Calculated properties

rev-vdW-DF2 run on diamond (111) face with all top-layer carbon atoms singly terminated by hydrogen, band of the C-H stretch of CH bonded to three C (3 modes per cell) at the reacting site after the step C-H* + SiMe3(NMe2) → C-SiMe3* + HNMe2, 0.9 nm² cell (remark: the product may have lower forms) finished: mean length of the stretching bonds = 1.098 Å
r2SCAN-D4//ωB97X-D3(BJ) run on gas-phase dissociative electron attachment e⁻ + Rh(acac)(C2H4)2 → Rh(C2H4)2⁻ + acac, acac: acetylacetonato (remark: not checked against measurements) finished: thermochemical threshold energy at 0 K = 2.74 eV
HSE run on zinc monoxide (ZnO), N_O, charge +1, spin 1, about C1 symmetry, nucleus: O with 4 Zn at 1.96 to 1.98 Å, 3.14 Å from the atom with the most spin (remark: this charge is never the stable one) finished: principal ¹⁷O hyperfine value (smallest in size) = 0.39 MHz, principal ¹⁷O hyperfine value (middle in size) = 0.56 MHz, principal ¹⁷O hyperfine value (largest in size) = -8.80 MHz, core-polarization part of the isotropic ¹⁷O hyperfine coupling = 2.44 MHz
r²SCAN run on monoclinic HfO2 (P21/c), Li on Hf's site, in its lowest form at each charge (remark: not checked against measurements) finished: relaxation volume (charge -1, Fermi level at the valence band top) = 2.7 Å³, relaxation volume (charge -1, Fermi level at the conduction band bottom) = 1.8 Å³, slope of the formation energy with tensile biaxial strain in the (001) plane (charge -1, Fermi level at the valence band top) = -19 meV/%, slope of the formation energy with tensile strain under uniaxial stress along [100] (charge -1, Fermi level at the valence band top) = -93 meV/%
RPBE//rev-vdW-DF2 run on Mo(NH3)Br3* rearrangement to Mo(HBr)(NH2)Br2* over Mo/N-terminated β-Mo2N(001) (remark: this method puts whole depositions too far uphill) finished: reaction energy (each species adsorbed separately) = 1.31 eV
B2GP-PLYP-D3(BJ)//ωB97X-D3(BJ) run on the gas-phase ion-pair formation e⁻ + C2F5COF → CF2CFO⁻ + CF3⁺ + e⁻, parent molecule: pentafluoropropionyl fluoride (remark: not checked against measurements) finished: thermochemical threshold energy at 0 K = 10.52 eV
DFT-LDA run on polar orthorhombic (Pca21) HfO2 with Ba on 3.12% of the cation sites and compensating vacancies on 1.56% of the O sites, (001) film at +2% biaxial strain, one quasi-random Hf31BaO63 cell, single domain, axis 1 the long one and 3 along the polarization as counted from fluorite (remark: not checked against measurements) finished: elastic constant C44 = 88 GPa, elastic constant C55 = 78 GPa, elastic constant C66 = 110 GPa
transition-state theory on HSE06-D3(BJ)//r2SCAN+rVV10 run on methyl-capped low-cristobalite SiO2(101) with 2.4 trimethylsiloxyl groups and 2.4 OH per nm², etch step (*O)Si(CH3)3 + HF(g) → (*O)SiF(CH3)2 + CH4(g) (HF replacing CH3), 1.63 nm² cell (remark: r2SCAN+rVV10 missed its lab check on barriers) finished: log10 of the rate of crossing the barrier in s⁻¹ (from the gas at 1 Torr, per free site, 25 °C) = -20.5, log10 of the rate of crossing the barrier in s⁻¹ (from the gas at 1 Torr, per free site, 250 °C) = -10.7, log10 of the rate of crossing the barrier in s⁻¹ (from the gas at 1 Torr, per free site, 600 °C) = -5.4, log10 of the rate constant of crossing the barrier in s⁻¹ (from the adsorbed state, 25 °C) = -15.8, log10 of the rate constant of crossing the barrier in s⁻¹ (from the adsorbed state, 250 °C) = -3.9, log10 of the rate constant of crossing the barrier in s⁻¹ (from the adsorbed state, 600 °C) = 2.3